Computed values

Within r2SCAN, TiNi3 [#194] is found to have an interband ε2 averaged over 800–2500 nm of 41. RbTaI6 [#216] was studied in r²SCAN+rVV10, where its heat of formation equals -0.79 eV/atom. Within r2SCAN, Mg2Ir2Sn [#15] is found to have an average volume of magnesium atoms by Bader partitioning of 6.2 Å^3, an average volume of iridium atoms by Bader partitioning of 29.9 Å^3 and an average volume of tin atoms by Bader partitioning of 21.8 Å^3. Within r²SCAN+rVV10, Sr5Sb3Br [#193] is found to have an average volume per atom of 33.4 Å^3/atom.